Computed values

r2SCAN+rVV10 + harmonic transition-state theory on rescaled r2SCAN geometries and vibrations predicts that interstitial F (F$_{i}$) diffusion in NiSi in #62 (migrating fluorine ejects and replaces a lattice silicon atom, in the [100] direction, where transport is slowest) (remark: not checked against measurements; most of the impurity would be trapped at vacancies, so a measured diffusivity would be lower) has a log10 of the diffusivity in m²/s (100 °C) of -17.2, a log10 of the diffusivity in m²/s (400 °C) of -12.5, a log10 of the diffusivity in m²/s (800 °C) of -10.4, an activation energy of diffusion (Arrhenius slope at 400 °C) of 0.77 eV and a log10 of the diffusion prefactor D0 in m²/s (400 °C) of -6.7.
CCSD(T)//ωB97X-D3(BJ) predicts that the gas-phase dissociative electron attachment e⁻ + SiCl3I → SiCl3 + I⁻ (remark: not checked against measurements) has a thermochemical threshold energy at 0 K of 0.12 eV.
r²SCAN gives C at the Σ7(321)[$\bar{1}$11] symmetric tilt GB in bcc Mo (at interstitial sites, 1.08 atoms nm⁻² of solute) a shortest C-Mo distance of 2.08 Å, a Bader charge of the C solute of -1.47 e and an expansion normal to the boundary, relative to the clean one of 0.04 Å.
CCSD(T)//ωB97X-D3(BJ) gives the gas-phase dissociative electron attachment e⁻ + ZnCl2(PH3) → ZnCl2⁻ + PH3 (remark: not checked against measurements) a thermochemical threshold energy at 0 K of -0.63 eV.
r2SCAN with semicore states predicts that an O atom (bonded to 2 In and 1 Zn at 1.92 to 2.18 Å) in amorphous In-Zn oxide (In:Zn = 1:1) (defect-free, quenched sample 2) (remark: such values missed their lab check; a learned potential made the glass) has a quadrupole coupling C_Q of ¹⁷O of 4.45 MHz.
HSE06 ΔSCF on r2SCAN geometries predicts that the nearest metal to an H on metal at an O vacancy holding one H (charge -1; with two electrons trapped on metals) in a-In–Ga–Zn–O with cation ratio In:Ga:Zn = 1:3:6 (remark: not checked against measurements; a learned potential made the glass; some sites may ionize in a larger cell; most sites are probably less stable than at charge +1) has a scatter (1σ) of the core-level Ga 2p binding-energy shift (over 6 sites where that is Ga) of 0.29 eV.
transition-state theory with Eckart tunneling on r2SCAN-D4//ωB97X-D3(BJ) gives the gas-phase oxidative addition NbCp(CO)3 + H2 → NbH2Cp(CO)3 (remark: the same calculation in ωB97M-V missed its lab check on rates; in ωB97M-V at 300 °C it's limited by collisions, so only an upper bound; overstated, as the saddle lies below the reactants; may be far slower at low pressure) a log10 of the rate constant in cm³ molecule⁻¹ s⁻¹ (100 °C, high-pressure limit) of -8.8, a log10 of the rate constant in cm³ molecule⁻¹ s⁻¹ (200 °C, high-pressure limit) of -8.8, a log10 of the rate constant in cm³ molecule⁻¹ s⁻¹ (300 °C, high-pressure limit) of -8.7 and a log10 of the rate constant in cm³ molecule⁻¹ s⁻¹ (400 °C, high-pressure limit) of -8.8.
HSE06 on r2SCAN+rVV10 geometries predicts that 5-layer MoS$_2$ with AbA BcB AbA BaB AcA stacking (bottom-up stacking notation, uppercase anions) (remark: not checked against measurements) has a mean electrostatic potential at layer 2's atoms minus layer 1's (from the bottom) of -42.5 mV, a mean electrostatic potential at layer 3's atoms minus layer 2's (from the bottom) of 50.0 mV, a mean electrostatic potential at layer 4's atoms minus layer 3's (from the bottom) of -0.2 mV and a mean electrostatic potential at layer 5's atoms minus layer 4's (from the bottom) of -56.2 mV.
rev-vdW-DF2 gives the reaction Al(iPr-amd)(CH3)2* → Al(CH3)2* + iPr-amd* on Cu(111) (iPr-amd: N,N'-diisopropylacetamidinate) (remark: this method puts whole depositions too far uphill) a reaction energy (each species adsorbed separately) of 0.74 eV.
transition-state theory on r2SCAN+rVV10 gives the reaction N-H* + RuCpEt(CO)2 → N-RuEt(CO)2* + CpH (RuCpEt(CO)2 = dicarbonyl(cyclopentadienyl)(ethyl)ruthenium) at a full inhibitor layer of acetic acid (bound by AcOH + NH2* → C2H3O2* + NH3; 4.3 per nm²) on amorphous Si$_3$N$_4$, surface groups: 4.3 NH$_2$/nm² + 4.3 NH/nm² (at a gas pressure of 10 Pa, in a 1.16 nm² simulation cell) (remark: not checked against measurements; its edge-sharing tetrahedra may be unusually reactive; one patch of a glass that a learned potential made; the slab has a lower form; with estimated vibrations) a log10 of the prefactor of the reaction from the adsorbed state in s⁻¹ (250 °C) of 12.3 and a log10 of the rate constant of the reaction from the adsorbed state in s⁻¹ (250 °C) of -13.4.
r2SCAN-D4//PBE0-D3(BJ) gives the gas-phase reaction As(nPr)Cl2 → AsCl2 + nPr a bond dissociation enthalpy at 298 K of 231.9 kJ/mol.
HSE06 ΔSCF on r2SCAN+rVV10 geometries gives a surface O atom (bonded to 3 Hf, and to Mo of the adsorbate; 1.0 Å below the adsorbate-free surface's top heavy atom) beside intact adsorbed MoO2Cl2 on clean ($\bar{1}$11) face of HfO$_2$ in the monoclinic phase (surface coverage 0.76 nm⁻²) (remark: its lab check passed, but had no case like this) a core-level O 1s binding energy (from the vacuum level of the adsorbate-free surface, calibrated to one measured line) of 535.04 eV and a core-level O 1s binding-energy shift (relative to the substrate's own line) of -0.44 eV.
GGA-PBEsol predicts that the point defect W$_{Rh}$ in RhSi in #62 (remark: not checked against measurements) has a formation energy relative to that of W's most stable site (extreme Rh-rich limit, where a native defect costs no energy) of 2.33 eV, a formation energy relative to that of W's most stable site (extreme Si-rich limit, where a native defect costs no energy) of 0.00 eV and a formation energy relative to that of W's most stable site (chemical potentials midway between their two extremes) of 0.00 eV.
ωB97M-V//ωB97X-D3(BJ) predicts that the gas-phase bond fission of MoCl$_2$(OH) yielding MoCl(OH) + Cl (remark: not checked against measurements) has a bond dissociation energy at 0 K of 4.16 eV.
ωB97M-V//ωB97X-D3(BJ) predicts that the gas-phase insertion HfI4 + SiCl2 → Hf(SiCl2I)I3 (remark: this method missed its lab check on transition metals' reaction enthalpies; the bond is only partly broken in the product) has a reaction enthalpy at 298 K of -49.9 kJ/mol, a Gibbs energy of reaction at 100 °C and 1 bar of 10.2 kJ/mol, a Gibbs energy of reaction at 200 °C and 1 bar of 27.2 kJ/mol, a Gibbs energy of reaction at 300 °C and 1 bar of 44.1 kJ/mol and a Gibbs energy of reaction at 400 °C and 1 bar of 61.1 kJ/mol.
r2SCAN+rVV10 predicts that wurtzite AlN with 8.33% Lu on the cation sublattice ((0001) growth plane, +2% biaxial strain, disorder represented by a single quasi-random Al$_{44}$Lu$_4$N$_{48}$ supercell) has a density of 3.997 g/cm³, an effective polar phonon frequency (perpendicular to c) of 620 cm-1 and an effective polar phonon frequency (along c) of 553 cm-1.